First-principles data

| compound | symmetry | case | functional | remark | result |
|---|---|---|---|---|---|
| VNi2Al | Fm-3m | Zn substituting for Al, 1 in 8 | r2SCAN+SOC | - | mean density of states in a window of roughly ±0.4 eV centred on E<sub>F</sub> 0.927 states/eV per atom |
| CaYCuTe<sub>3</sub>(010) slab | P2<sub>1</sub>/m | 6.3 Å film | DFT-PBEsol | - | ionization energy 4.1 eV |
| MnSnIn4S8 | R3m | - | DFT-PBEsol | not the ground state | mean density of states in a window of roughly ±0.4 eV centred on E<sub>F</sub> 0.316 states/eV per atom; spin polarisation in the vicinity of the Fermi level -53.16 %; maximum site-projected spin moment 1.492 μ_B |
| Fe<sub>2</sub>Ni<sub>5</sub>(11-20) slab | R-3m | 6.1 Å film | DFT-PBEsol | - | calculated energy band gap 0.0 eV |
| TaNb2Mo7W | Cm | - | DFT-PBEsol | - | ΔH<sub>f</sub> -0.1 eV/atom |
| ScNbGe(001) slab | P4/nmm | 7.4 Å film | DFT (r2SCAN) | - | mean density of states in a window of roughly ±0.2 eV centred on E<sub>F</sub> 0.791 states/eV per atom |
| PbO<sub>2</sub> | Pnma | point defect Ga<sub>Pb</sub>, 1 in 8 | DFT (LDA) | - | mean density of states in a window of roughly ±0.4 eV centred on E<sub>F</sub> 0.684 states/eV per atom |
| InGa<sub>3</sub>PAs<sub>3</sub> | P1 | - | PET-OMat-S (machine-learned potential) | - | volume 24 Å³/atom |
| BaPbOsO<sub>6</sub> | C2 | - | DFT (r2SCAN) | - | volume 17 Å³/atom |
| Mn<sub>6</sub>Al<sub>2</sub>GaB<sub>6</sub> | C2/m | - | SevenNet-l3i5 (machine-learned potential) | - | transverse acoustic velocity v<sub>T</sub> in polycrystalline form 3.909 km/s; θ<sub>D</sub>^el 622.8 K |
| Hg<sub>2</sub>Zn<sub>2</sub>S<sub>3</sub>Te | Pm | point defect Br<sub>S</sub> (site 3 of 6), 1 in 12 | SevenNet-l3i5 (machine-learned potential) | - | substitution energy -0.4 eV |
| sulphotsumoite (Bi<sub>3</sub>Te<sub>2</sub>S) | - | point defect Au<sub>Bi</sub> (next to 3 S), 1 in 18 | r2SCAN+rVV10 | - | a-axis length 4.255 Å; length of lattice vector c 24.16 Å; avg. dopant–NN distance (3 neighbors) 2.472 Å; volumetric strain based on volume per atom -1.613 % |